Calculated properties

With DFT-PBE, we obtain for PbGe7 (Pmm2) a lowest optical phonon at the zone centre (negative if imaginary) of 26.86 cm⁻¹.
Calculations on gray arsenic (ε_[1-100] = -1.2%, uniaxial) with PBE+D3(BJ) yield a lowest optical phonon at the zone centre (negative if imaginary) of 164.4 cm⁻¹.
With PW91, we obtain for ScCuF4 (R-3m) a theoretical smallest direct gap of 0.802 eV.
With SCAN, we obtain for PbSiO4 (Cmmm) a formation energy of -1.72 eV per atom.
Calculations on ordered PbZr0.5Ti0.5O3 (I4mm) with DFT-PBEsol (remark: without LO-TO splitting) yield a highest zone-center phonon of 801 cm⁻¹.
With optB88-vdW, we obtain for PdNiSi2 (P21) (-0.75% uniaxial strain along [001]) a density of states within about 0.2 eV of the Fermi level of 0.310 states/eV per atom.
Calculations on Hf2PbBaO6 (P4/mmm) with GLLB-SC yield a theoretical band gap of 6.21 eV.
Calculations on ordered ZnS0.5Se0.5 (R3m) with DFT-PBE (remark: doubtful: it includes the strain energy of another functional's geometry) yield an energy relative to the P3m1 structure of -3.68 meV/atom.
With DFT-PBE, we obtain for CuAu-ordered Ga2PAs (P-4m2) (+1.6% biaxial strain in the (001) plane, other dimensions held) a mean distance to the nearest neighbour of 2.447 Å, a shortest distance from Ga to its first shell of neighbours of 2.432 Å and a longest distance from Ga to its first shell of neighbours of 2.491 Å.
Calculations on Sn2Au3Ni3 (R-3m) (ε_biax = -0.75% in the (11-20) plane) with DFT-PBEsol yield a density of states within about 0.2 eV of the Fermi level of 0.455 states/eV per atom, an energy relative to the unstrained cell of 0.407 meV/atom and a mean in-plane stress, positive in tension of -0.652 GPa.
With DFT (LDA), we obtain for Tl2TeCl6 (Fm-3m) (ε_[001] = +1%, uniaxial) an energy relative to the unstrained cell of 0.150 meV/atom and a uniaxial stress, positive in tension of 0.243 GPa.
Calculations on HgYCsSe3 (Cmcm) with DFT (LDA) yield a hole mass (harmonic mean over directions) of 0.372 m_e.
With HSEsol, we obtain for Hf2S3Se (P3m1) (at 8 GPa) (remark: doubtful: the step to a band edge, which was taken from another method's bands, may not hold here) a theoretical smallest direct gap of 1.815 eV.
With MACE-MPA-0 (machine-learned potential), we obtain for Al2BiYO6 (R32) a lowest optical phonon at the zone centre (negative if imaginary) of -95.94 cm⁻¹.
With DFT-PBE, we obtain for a nanosheet of Bi2Te2Se (in-plane strain: +1%, biaxial) (remark: doubtful) an ionization energy of 5.97 eV.
With DFT-PBEsol, we obtain for wolframite-type ScTaO4 (P2/c) a bulk modulus of 184 GPa.